At the transition-state theory on HSE06-D3(BJ)//r2SCAN+rVV10 level, the reaction C4H11O3Si* + H2O → Si(nBu)(OH)3 + OH* at a full inhibitor layer of butyltrihydroxysilane (bound by Si(nBu)(OH)3 + OH* → SiC4H11O3* + H2O; 4.2 per nm²) on amorphous HfO2 with 6.7 OH per nm² (1.19 nm² cell, gas at 10 Pa) (remark: r2SCAN+rVV10 missed its lab check on layers' densities and losses; one patch of a glass that a learned potential made; the reference surface relaxed to a lower form) shows an Arrhenius activation energy for product desorption into the gas phase at 250 °C of 1.21 eV and a log10(k_des/s⁻¹) of the gaseous product at 250 °C of 9.5.

At the rev-vdW-DF2//r2SCAN+rVV10 level, the reaction MoO2Cl2 → MoO2Cl* + Cl* at a full inhibitor layer of p-toluidine (bound by toluidine → C7H8N* + ½ H2; 5.6 per nm²) on clean TiN (100) facet (lateral cell area: 1.78 nm²) (remark: not checked against measurements; from a constrained structure, not a true saddle; the inhibitors move aside, over an unknown barrier) shows an ETS − E(separated reactants) of 3.85 eV, a ΔE‡ (from the adsorbed state) of 4.28 eV and an inhibitor-induced shift in transition-state energy (inhibited minus uninhibited surface, each at its best site) of 7.10 eV.

At the rev-vdW-DF2//r2SCAN+rVV10 level, the reaction Rh(acac)3 → Rh(acac)2* + acac* (Rh(acac)3 = tris(acetylacetonato)rhodium) on bare copper(111) (lateral cell area: 1.48 nm²) (remark: r2SCAN+rVV10 missed its lab check on barriers) shows an ETS − E(separated reactants) of 0.50 eV.

According to optB88-vdW//r2SCAN+rVV10, bis(ethylcyclopentadienyl)ruthenium adsorbed on a full inhibitor layer of FC6H4NH2 (bound by FC6H4NH2 → C6H5NF* + ½ H2; 2.5 per nm²) on bare ruthenium(0001) (lateral cell area: 1.57 nm²) (remark: not checked against measurements) has a non-dissociative adsorption energy (negative if bound) of -1.01 eV.

At the transition-state theory on HSE06-D3(BJ)//r2SCAN+rVV10 level, the reaction C5H10F3OSi* + H* → C5H11F3OSi at a full inhibitor layer of (dimethylamino)dimethyl(3,3,3-trifluoropropyl)silane (bound by SiMe2(C2H4CF3)(NMe2) + H* → SiC5H10F3* + C2H7N; 2.1 per nm²) on amorphous SiO2 with 4.1×10¹⁴ OH/cm² (lateral cell area: 1.45 nm²) (remark: r2SCAN+rVV10 missed its lab check on layers' densities and losses; no saddle was found; one patch of a glass that a learned potential made; the reference surface relaxed to a lower form; the slab has a lower form) shows a log₁₀ of the net reaction rate per surface site (s⁻¹) at 150 °C, side reactions ignored of -13.8, a log₁₀ of the net reaction rate per surface site (s⁻¹) at 250 °C, side reactions ignored of -7.5, a log₁₀ of the net reaction rate per surface site (s⁻¹) at 350 °C, side reactions ignored of -3.2 and a log₁₀ of the net reaction rate per surface site (s⁻¹) at 450 °C, side reactions ignored of -0.2.

According to transition-state theory on rev-vdW-DF2//r2SCAN+rVV10, the reaction HfI4 → HfI4* (between the inhibitors) at a full inhibitor layer of (dimethylamino)trimethylsilane (bound by SiMe3(NMe2) → SiC5H14N* + ½ H2; 2.0 per nm²) on bare W(110) (1.48 nm² cell, gas at 10 Pa) (remark: not checked against measurements; from a constrained structure, not a true saddle; other bonds change too; the inhibitors move aside, over an unknown barrier; the top may be a constrained point on the way into the layer; with estimated vibrations) has a log₁₀ of the net reaction rate per surface site (s⁻¹) at 150 °C, side reactions ignored of 0.3, a log₁₀ of the net reaction rate per surface site (s⁻¹) at 250 °C, side reactions ignored of -0.1 and a log₁₀ of the net reaction rate per surface site (s⁻¹) at 350 °C, side reactions ignored of -0.3.